Computed values

* monoclinic PdPtTe2S2 (No. 6), biaxially strained by +1.6% in the (001) plane, cell otherwise fixed: optB88-vdW D(E) averaged from about 0.2 eV below to about 0.2 eV above E_F 0.350 states/eV per atom, strain energy per atom 4.490 meV atom⁻¹, mean in-plane stress σ_∥ (positive = tensile) 2.096 GPa
* orthorhombic GeSiO4 (No. 20): SevenNet-l3i5 (machine-learned potential) formation energy from the elements -2.19 eV per atom